When N-decorated O vacancy near the interface of amorphous SiO₂ on amorphous InGaZnO₄ (interface model 2) (1.8 angstroms inside the SiO₂ (amorphous) from interface 2) is calculated with r2SCAN (remark: one site in one model; not checked against measurements), the E_bind of N (isolated-atom reference, positive = stable against loss of the atom), same charge +2 with and without the atom is 1.36 eV, the E_bind of N (isolated-atom reference, positive = stable against loss of the atom), same charge +1 with and without the atom is 3.52 eV, the E_bind of N (isolated-atom reference, positive = stable against loss of the atom), same charge 0 with and without the atom is 4.39 eV, the binding energy of N relative to a free N atom (positive if bound), Fermi level at the VBM of amorphous InGaZnO₄ is 1.36 eV, the energy gain on capture of a free N atom (positive if bound), Fermi level at the centre of the a-InGaZnO₄ gap is 1.97 eV and the E_bind of N (isolated-atom reference, positive = stable against loss of the atom), EF at the amorphous InGaZnO₄ CBM is 3.63 eV.

When an O vacancy with added N near the interface of amorphous HfO2 on amorphous InGa3Zn2O8 (0.1 Å into the amorphous HfO2 from interface 2) is calculated with HSE06 (remark: one site in one model; the defect moves or rebonds away from this site; a lower structure may be missing; not checked against measurements), the E_bind of N (isolated-atom reference, positive = stable against loss of the atom), EF at the amorphous InGa₃Zn₂O₈ CBM is 3.68 eV.

We ran r2SCAN on defect complex of an oxygen vacancy and an added nitrogen atom near the a-Al₂O₃/a-InGaZn₄O₇ heterointerface (0.7 angstroms inside the Al₂O₃ (amorphous) from interface 1) (remark: one site in one model; includes a wider rearrangement of the stack; a lower structure may be missing; not checked against measurements) and found that its binding energy of N relative to a free N atom (positive if bound), Fermi level at the VBM of amorphous InGaZn₄O₇ is 1.22 eV, its energy gain on capture of a free N atom (positive if bound), Fermi level at the centre of the a-InGaZn₄O₇ gap is 2.54 eV and its E_bind of N (isolated-atom reference, positive = stable against loss of the atom), EF at the amorphous InGaZn₄O₇ CBM is 3.87 eV.

When an O vacancy with added N near the interface of amorphous Al2O3 on amorphous InGaZnO4 (0.2 Å into the amorphous InGaZnO4 from interface 1) is calculated with HSE06 (remark: one site in one model; a lower structure may be missing; not checked against measurements), the E_bind of N (isolated-atom reference, positive = stable against loss of the atom), EF at the amorphous InGaZnO₄ CBM is 3.94 eV.